First-principles data

When a vacancy on the silicon sublattice complexed with boron at the silicon position in 4H-carborundum [No. 186] (ground-state configuration in each charge state) is calculated with HSE06 hybrid DFT (remark: the spin is unsure; not checked against measurements), the change in formation energy at a hydrostatic volume change of -1.5% (charge -1, Fermi level at the valence band top) is -72 meV, the change in formation energy at a hydrostatic volume change of +1.5% (charge -1, Fermi level at the valence band top) is 53 meV, the change in formation energy at -2% biaxial strain in the (001) plane (charge -1, Fermi level at the valence band top) is -323 meV, the change in formation energy at +2% biaxial strain in the (001) plane (charge -1, Fermi level at the valence band top) is -54 meV, the change in formation energy at -1% strain under uniaxial stress along [100] in the most favourable orientation (charge -1, Fermi level at the valence band top) is -133 meV and the change in formation energy at +1% strain under uniaxial stress along [100] in the most favourable orientation (charge -1, Fermi level at the valence band top) is -57 meV. We ran RPBE on interfacial N at coincident Cu(111)/w-AlN(0001) (Al-terminated) (1 solute per 0.72 nm², 13:9 surface unit cell match, twist angle 13.9°, AlN strain -2.2% and -2.2%) (remark: the same calculation in r2SCAN missed its lab check; an idealized interface, with no sites tried inside the AlN; the conductor would break within itself first) and found that its Rice-Wang change in the work of separation per solute atom (negative if embrittling) (solute on the Cu fracture surface) is 0.93 eV. We ran PBEsol on HSE06 geometries on Lu on Hf's site next to S on O's site in monoclinic HfO2 [P21/c] (charge 0, spin 1/2, on the O site with 3 Hf at a mean 2.08 Å, about C1 symmetry) (remark: this charge is never the stable one) and found that its net spin on all the Hf atoms is 0.02 electrons, its net spin on all the Lu atoms is 0.02 electrons, its net spin on all the O atoms is 0.46 electrons and its net spin on all the S atoms is 0.50 electrons. When the reaction H(g) → H(surface) on rutile-type SnO$_2$(110) with an adsorbed coverage of 6.2 H per nm² on the initially bare surface (cell area 1.29 nm²) is calculated with HSE06//r2SCAN+rVV10 (remark: not checked against measurements; a rebuilt layer, which a real surface needn't reach; electrons probably enter the slab's conduction band, so it's sensitive to the cell and method; sensitive to the slab's thickness), the mean reaction energy (from zero up to this coverage) is -2.97 eV.